First-principles data

1. ordered CsSnBr2Cl0.5I0.5 (Amm2): DFT (PBEsol) (remark: doubtful: the cell and its end members may not have kept one structure) energy of mixing from Cs2Sn2Cl5I and Cs2Sn2Br5I in the Amm2 structure -2.043 meV/atom